DFT results

With RPBE, we obtain for NbC [Fm-3m] (in tension along [110], other stresses relaxed) (remark: not checked against measurements; in r2SCAN an instability sets in before the peak) an engineering strain at the peak of the tensile stress–strain curve of 37.5 %.

Calculations on BP (boron phosphide) [F-43m, #216] (in tension along [111], other stresses relaxed) with PBEsol (remark: not checked against measurements) yield an engineering strain at the peak of the tensile stress–strain curve of 16.4 %.

With r2SCAN, we obtain for SiC (silicon carbide) [P63mc, #186] (6H polytype, in tension along [0001], other stresses relaxed) (remark: not checked against measurements) an engineering strain at the peak of the tensile stress–strain curve of 15 %.

Calculations on ZrN (zirconium nitride) [Fm-3m, #225] (in tension along [210], other stresses relaxed) with RPBE (remark: not checked against measurements) yield an engineering strain at the peak of the tensile stress–strain curve of 15 %.

Calculations on VC (vanadium carbide) [Fm-3m, #225] (in tension along [100], other stresses relaxed) with PBEsol (remark: not checked against measurements; in r2SCAN an instability sets in before the peak) yield an engineering strain at the peak of the tensile stress–strain curve of 17.5 %.

Calculations on ZrSi2 (zirconium disilicide) [Cmcm, #63] (C49 structure, axes c < a < b, in tension along [010], other stresses relaxed) with r2SCAN (remark: not checked against measurements) yield an engineering strain at the peak of the tensile stress–strain curve of 20 %.